DFT results

According to GGA-PBE, Cd<sub>4</sub>Se<sub>3</sub>Te<sub>3</sub>Zn<sub>2</sub> (Cm) (-3.6% strain applied along the [010] axis) has an electron band mass of 0.06 m₀.

At the GGA-PBEsol level, Ge2ZrSnO6 (R3m) (at 9 GPa) shows an atomic volume of 13.0 Å³ per atom.